DFT results

CCCHCHCC* → CCHCHCC* + C* on Mo(111) was studied in optB88-vdW//rev-vdW-DF2 (remark: the same calculation in rev-vdW-DF2 missed its lab check), where its reaction barrier measured from the adsorbed reactant equals 1.10 eV.

Within r²SCAN+rVV10//rev-vdW-DF2, the reaction AlH(CH3)Cl* → AlHCl* + CH3* on Al-terminated RuAl(100) (remark: the same calculation in rev-vdW-DF2 missed its lab check) is found to have a reaction barrier measured from the adsorbed reactant of 1.56 eV and an ETS relative to the gas-phase reactant of -0.94 eV.

the reaction Ru(dmpd)* → Ru* + dmpd* on Ru(0001) (dmpd: 2,4-dimethylpentadienyl) was studied in RPBE//rev-vdW-DF2 (remark: the barrier may be too low, as DFT didn't follow the whole path), where its reaction barrier measured from the adsorbed reactant equals 1.16 eV.

cyclo[CH₂CH₂CH₂CH₂CH₂CH₂CH₂CH₂]* → cyclo[CH₂CH₂CH₂CH₂CH₂CH₂CH₂CH]* + H* on Rh(111) was studied in RPBE//rev-vdW-DF2 (remark: the reactant is unbound in this method, so this means little), where its reaction barrier measured from the adsorbed reactant equals 0.92 eV.

CH₃C(CH₂)CCH* → CH₂C(CH₂)CCH* + H* on Ru/Si-terminated RuSi(110) with the CsCl structure was studied in RPBE//rev-vdW-DF2, where its reaction barrier measured from the adsorbed reactant equals 1.34 eV and its ETS relative to the gas-phase reactant equals 0.36 eV.

Within optB88-vdW//rev-vdW-DF2, the reaction N2* → 2 N* on Si/Ti-terminated C54-TiSi2(131) (axes a < b < c) (remark: the same calculation in rev-vdW-DF2 missed its lab check) is found to have a reaction barrier measured from the adsorbed reactant of 0.63 eV and an ETS relative to the gas-phase reactant of -0.19 eV.

the splitting of Al(C₂H₅)₃* into Al(C₂H₅)₂* and C₂H₅* on the aluminum-terminated (001) face of theta-CuAl₂ after preadsorption of 8.2 chlorine atoms per square nanometer (1.46 nm² cell) was studied in optB88-vdW//rev-vdW-DF2 (remark: the same calculation in rev-vdW-DF2 missed its lab check on clean surfaces' barriers; the surface itself rearranges), where its reaction barrier measured from the adsorbed reactant equals 0.40 eV.

Within r²SCAN+rVV10//rev-vdW-DF2, the elementary step SiCl(CH₃)₂* + * → Si(CH₃)₂* + Cl* on Co(0001) (remark: the same calculation in rev-vdW-DF2 missed its lab check; the top lies below the separated reactants or products) is found to have a reaction barrier measured from the adsorbed reactant of -0.02 eV.

the elementary step *SiN → *N + *Si on the Al-terminated (110) surface of Al₃Ti was studied in rev-vdW-DF2 (remark: this method missed its lab check), where its reaction barrier measured from the adsorbed reactant equals 0.50 eV.

the dissociation of adsorbed TiNBr₃ into adsorbed TiNBr₂ and Br on the N/Ti-terminated TiN(100) surface was studied in rev-vdW-DF2 (remark: this method missed its lab check), where its reaction barrier measured from the adsorbed reactant equals 0.47 eV.

Within RPBE//rev-vdW-DF2, CCH₂CH₂CCCH₂CHC* → CCH₂CH₂C* + CCH₂CHC* on Ir(211) is found to have a reaction barrier measured from the adsorbed reactant of 1.69 eV.

Within r²SCAN+rVV10//rev-vdW-DF2, the dissociation of adsorbed CHCHNH₂ into adsorbed CHCHNH and H on the Al/Ni-terminated NiAl(110) surface (remark: the same calculation in rev-vdW-DF2 missed its lab check) is found to have a reaction barrier measured from the adsorbed reactant of 0.70 eV.

Within optB88-vdW//rev-vdW-DF2, conversion of the ring species cyclo[CH(SiI₂)CHCHCHCH]* to cyclo[CH(SiI)CHCHCHCH]* with release of I* onto Co/Si-terminated CoSi(100) (remark: the same calculation in rev-vdW-DF2 missed its lab check; a bond is so stretched that an adsorbate may be little more than its pieces) is found to have a reaction barrier measured from the adsorbed reactant of 0.35 eV.

CNH* ⟶ CN* + H* at the Ni-terminated (100) facet of δ-phase Ni₂Si (lattice constants b < a < c) was studied in RPBE//rev-vdW-DF2, where its reaction barrier measured from the adsorbed reactant equals 0.88 eV.

the dissociation of adsorbed AlClF into adsorbed AlF and Cl on the Al/Co-terminated CoAl(110) surface was studied in rev-vdW-DF2 (remark: this method missed its lab check), where its reaction barrier measured from the adsorbed reactant equals 0.17 eV.

*HCN → *CN + *H on t-MoSi₂(112) (tetragonal phase, Si-terminated) was studied in rev-vdW-DF2 (remark: this method missed its lab check; the surface itself rearranges), where its reaction barrier measured from the adsorbed reactant equals 1.33 eV.

Within optB88-vdW//rev-vdW-DF2, the reaction Al(CH3CH(CH2)CH3)(N(CH3)2)* → Al(CH3CH(CH2)CH3)* + N(CH3)2* on Al-terminated γ-TiAl(110) (remark: the same calculation in rev-vdW-DF2 missed its lab check) is found to have a reaction barrier measured from the adsorbed reactant of 0.75 eV.